Simulation summary

SrZrRhAl [F-43m]; PET-OMat-S (machine-learned potential); longitudinal speed of sound in a polycrystal: 4.037 km/s; transverse speed of sound in a polycrystal: 1.448 km/s; elastic Debye temperature: 180.4 K
Sr2CaZr3N6 [C2/m, no. 12]; PBEsol; transverse speed of sound in a polycrystal: 4.572 km/s; elastic Debye temperature: 626.3 K